Computed values

LDA run on NiCo2Se4 (space group C2/m), (0 1 0) face, 7.1 Å thick finished: work function = 5.23 eV
PBEsol run on ZrIn3 (space group I4/mmm), (1 0 0) face, 4.2 Å thick finished: work function = 3.99 eV
PBEsol run on La3Pd3Ge (space group Imm2), (0 1 0) face, 6.5 Å thick finished: work function = 3.29 eV
HSE03 run on Ti3Ru (space group P4/mmm), (110) surface, 4.3 Å film finished: work function = 4.10 eV